Calculated properties

PtFe₃P₄ [Pm, No. 6]; r2SCAN; iron 3d density of states at the Fermi energy per eV per iron atom: 0.26; platinum 5d density of states at the Fermi energy per eV per platinum atom: 0.071; phosphorus 3p density of states at the Fermi energy per eV per phosphorus atom: 0.074